Simulation summary

formula  symmetry  system  theory  remark  result
amorphous In-Ga oxide (In:Ga = 1:5)  -  Ga atom (with a share of the trapped electrons; neighbours O at 1.96, 1.97, 2.00 and 2.05 Å; nearest metal Ga at 2.50 Å; 1.79 Å from the defect) at an O vacancy (charge 0; the missing O was bonded to 3 Ga; nearest metals Ga at 1.4 Å, Ga at 1.8 Å, Ga at 2.2 Å, Ga at 3.4 Å and Ga at 3.4 Å)  LAK on r2SCAN geometries  such values missed their lab check; a learned potential made the glass; the sign means little, as η is near 1  ⁷¹Ga NMR quadrupolar coupling parameter C_Q 12.0 MHz; EFG asymmetry parameter η 0.90
bare (001) surface of monoclinic HfO2  -  F atom (bonded to Si, and to Hf of the surface; F-Si 1.71 Å, F-surface Hf 2.20 Å) of intact adsorbed SiF4, surface concentration Γ = 0.95 nm⁻²  r2SCAN ΔSCF on r2SCAN+rVV10 geometries  not checked against measurements; the surface is metastable, as it has a lower form; at best metastable, as a reacted form is lower; a bond of the surface opens  F 1s core-level shift (CLS) from the line of F bound to Si in gas-phase SiF4 -1.41 eV; initial-state contribution to the F 1s core-level shift relative to F bonded to Si in gas-phase SiF4 0.78 eV; F 1s BE shift due to final-state effects, referenced to F bound to Si in SiF4 vapor -2.19 eV
bare Pt(111)  -  O atom (in C5MoO5; bonded to C; O-C 1.13 Å) of reacted Mo(CO)6 (split into C5MoO5 (on Pt) and CO (on Pt)), coverage 0.94 per nm²  PBEsol ΔSCF on r2SCAN+rVV10 geometries  not checked against measurements; other products may be lower; a charge-transfer final state, so the main line may lie higher  O 1s XPS chemical shift (work function of the adsorbate-free surface added) from O bound to C in gas-phase molybdenum hexacarbonyl -1.34 eV
the gas-phase dissociative ionization e⁻ + Mg(OH)(acac) → Mg(OH)⁺ + acac + 2 e⁻  -  acac: acetylacetonato  B2GP-PLYP-D3(BJ)//ωB97X-D3(BJ)  not checked against measurements  0 K thermochemical threshold energy 12.72 eV
hafnon (hafnium orthosilicate)  -  Co_Hf defect, charge 0, spin 5/2, about Cs symmetry, nucleus: O with 1 Si at 1.64 Å, 1 Co at 2.12 Å and 1 Hf at 2.22 Å, 2.12 Å from the atom with the most spin  HSE06  -  oxygen-17 hyperfine interaction tensor eigenvalue closest to zero -12.0 MHz; ¹⁷O HFC principal value Aii (second largest in magnitude) -12.5 MHz; largest-magnitude principal value of the ¹⁷O hyperfine tensor -17.7 MHz; core spin-polarisation contribution to A_iso(¹⁷O) 2.25 MHz
CH3CH(CH3)OH* → CH3C(CH3)OH* + H* step on the (0001) facet of Ru precovered with 1.3 DMBD per nm²  -  1.59 nm² cell, dmbd: 2,3-dimethylbutadiene  rev-vdW-DF2  -  transition-state C–H bond length for the bond being broken 1.47 Å; absolute value of the transition-state imaginary frequency, frozen slab 825 1/cm; net charge on the adsorbate at the saddle point (Bader partitioning) -0.12 e; zero-point vibrational energy correction to the forward reaction barrier -0.17 eV
an As dangling bond (backed by two Ga and one As) near the interface of Al2O3 on As-terminated GaAs(001)  -  1.2 Å into the GaAs from interface 1, the upper As-terminated (001) face of GaAs against Al2O3, total charge 0, reaction: As• + HF → As-F + H  HISS  one path at one site in one model; the dangling bond's spin starts on another atom; the released atom ends up bonded, not free; an end point may not be fully relaxed; the path dips below its end; not checked against measurements  final-state energy relative to the isolated neutral dangling bond and gas-phase HF 0.77 eV
2H-aluminium nitride  -  nearest-neighbor Mg_Al–Y_Al pair, charge 0, spin 1/2, about Cs symmetry, nucleus: Y with 5 N at 2.14 to 2.81 Å, part of the defect, 2.17 Å from the atom with the most spin  r2SCAN on HSE06 geometries  the isotropic part lacks core polarization  ⁸⁹Y Fermi contact coupling a_iso -13.9 MHz; ⁸⁹Y uniaxial hyperfine constant (A∥ − a_iso)/2 -12.9 MHz
β-Si3N4(0001) with 6.0 NH2 and 6.0 NH per nm²  -  etch step (*N)2(*NH)Si(NH2) + HI(g) → (*N)2(*NH)SiI + NH3(g) (HI replacing NH2), 1.50 nm² cell  HSE06-D3(BJ)//r2SCAN+rVV10  not checked against measurements; a proton is already shared or passed in the adsorbed state  adsorption energy of the unreacted molecule (negative = exothermic) -1.38 eV
bare RuAl(110) surface  -  ordered monolayer of the alkyne C12H5F17 (R-C≡CH → RCC* + ½ H2, R = 1H,1H,2H,2H-perfluorodecyl), packing density 2.66 molecules/nm², 1 per supercell  r2SCAN+rVV10 on rev-vdW-DF2 geometries  this kind of calculation missed its lab check; r2SCAN+rVV10's magnetism here may be an artefact; such changes were mostly too negative  ΔΦ 0.60 eV
single Ta atom on suspended pristine single-layer 1H-MoS2, 4% biaxial tension applied  -  -  r2SCAN+rVV10  not checked against measurements; a trap on the path costs more to leave; the highest hop lies on one face, not in the crossing; assumes that the spin changes freely  penetration barrier through the sheet from the landing site 0.92 eV
O vacancy with added 2 H near the interface of SiO2 on the polar faces of 4H-SiC  -  in a-SiO2 0.7 Å from interface 2, the C-face 4H-SiC(000-1)/a-SiO2 interface  HSE06  one site in one model  total spin magnetisation in charge state 0 0.00 Bohr magnetons
fluorine-terminated m-HfO2(-111) with a F surface density of 18.3 nm⁻²  -  reaction Hf* + 4 F* + 3 HCl(g) → Hf vacancy + HfFCl3(g) + 3 HF(g) at a top Hf atom (originally bonded to 6 F; already out on the surface, 6.3 Å from its lattice site), with surface reconstruction, 1.31 nm² surface cell  r2SCAN+rVV10  this method missed its lab check on which materials etch; the surface has many rebuilt forms, and lower ones may exist; the surface is metastable, as it has a lower form  overall reaction energy per removed atom 3.16 eV
quartz (silicon dioxide)  P3_221  Tc_Si defect, net charge +1, spin quantum number 1, approx. C2 local symmetry  r2SCAN on HSE06 geometries  -  sum of O atomic spin populations 0.61 electrons; sum of Si atomic spin populations 0.03 electrons; sum of Tc atomic spin populations 1.35 electrons
ZnTe  F-43m  Sb on Zn's site, net spin 0 μB at charge +1 and 1 μB at charge 0  HSE06  such values missed their lab check  lattice relaxation energy in charge state +1, starting from the relaxed structure of charge state 0 0.65 eV; lattice relaxation energy in charge state 0, starting from the relaxed structure of charge state +1 0.76 eV
single Ge adatom on monolayer WS2  -  -  PBEsol  not checked against measurements  Eb of the adatom relative to the free atom (negative = bound) -1.220 eV
C  Fd-3m  Ge on C's site next to O on C's site, charge +1, spin 1/2, about Cs symmetry, nucleus: C with 4 C at 1.53 to 1.55 Å, 2.32 Å from the atom with the most spin, mean of 2 alike  HSE06  -  ¹³C Fermi contact term a 41.5 MHz; dipolar ¹³C hyperfine coupling constant T (A∥ = a_iso + 2T) 5.14 MHz; Voronoi spin population of the atom 0.042 electrons; s contribution to the site's PAW-sphere spin magnetisation 0.006 electrons; Np↑ − Np↓ in the atom's PAW sphere 0.024 electrons
H transfer from adsorbed SiH2C(CH3)(NCH3)2 to the Ni/Si-terminated NiSi(010) surface (unit cell with b < a < c) to give SiHC(CH3)(NCH3)2* and H*  -  -  harmonic transition-state theory on optB88-vdW//rev-vdW-DF2  the same calculation in rev-vdW-DF2 missed its lab check on barriers  log10(kf/s⁻¹) at 200 °C 8.9; log10(kf/s⁻¹) at 300 °C 9.7; log10(kf/s⁻¹) at 400 °C 10.3; log₁₀(k_−1/s⁻¹), reverse step, per site with θ = 1 for each reacting adsorbate, T = 300 °C 8.8
fluorinated wurtzite ZnO(10-10), with 11.9 F per nm²  -  ligand transfer F* + TaCl5 → Cl* + TaFCl4, which hands Cl to a top Zn atom (originally bonded to 4 F and 1 O), 1.34 nm² cell  r2SCAN+rVV10  this method missed its lab check on barriers; a higher saddle may lie on the way; a lower path may exist; the surface is metastable, as it has a lower form  intrinsic activation energy (relative to the adsorbed reactant) 0.30 eV; ETS relative to the separated reactants -1.50 eV; Ea,rev (from the adsorbed products) 0.57 eV
Ga2O3 (amorphous)  -  Ga atom (bonded to 5 O; 2.59 Å from the defect) at interstitial H (charge -1; as a hydroxyl; nearest metals Ga at 2.4 Å, Ga at 2.5 Å, Ga at 2.6 Å, Ga at 2.6 Å and Ga at 2.9 Å)  r2SCAN  not checked against measurements; a learned potential made the glass; metals trap two of the electrons; includes a lasting rearrangement of the glass; without the cell's charged background, about 0.2 eV higher per unit of positive charge; with the core hole its sign may differ  initial-state chemical shift of the Ga 1s binding energy from its mean in the defect-free film 0.05 eV; defect-induced initial-state shift in the Ga 1s binding energy of the same atom -0.23 eV
zinc-blende SiGe  F-43m  P on Ge's site next to a vacancy of Ge, an ordered alloy, net spin 1 μB at charge 0 and 0 μB at charge -1  DD-r2SCAN  the same atoms are lower as another defect; it has rearranged away from the named sites  (1-/0) CTL above the VBM 0.53 eV; (1-/0) CTL below the CBM 0.57 eV
Co substituting for Si at the Σ5 (210)[001] symmetric tilt grain boundary in fluorite NiSi2  -  one solute atom per 1.30 nm²  PBEsol  not checked against measurements  energy of the solute at its most stable segregation site minus that on a substitutional site in bulk NiSi2 -0.47 eV
(111) fcc Al/(001) B20 CoSi heterojunction  -  sequence from the lowest layer up, 15:5 near-coincidence of surface cells, strains within 3%, 3° rotation between one crystal's close-packed rows and the next's  LAK + Landauer transport  the same calculation in r2SCAN missed its lab check on sharp joins of pure metals; an idealized interface; sensitive to the cell, as the crystal has few channels  RA 22.0 fΩ m²; mean probability of electron backscattering into the lower Al for incidence from that side 97.6 %; mean electron reflection probability for incidence from the upper CoSi 49.2 %; area-normalised Landauer conductance, G/A 0.03344 ×10¹⁵ S/m²
4H-SiC  P63mc  B on Si's site next to interstitial F, 4H polytype, charge -1, spin 1/2, on the quasi-cubic site of Si, about C1 symmetry  DD-PBE0 on HSE06 geometries  this charge is never the stable one  sum of B atomic spin populations 0.01 electrons; sum of C atomic spin populations 0.74 electrons; sum of F atomic spin populations 0.08 electrons; sum of Si atomic spin populations 0.17 electrons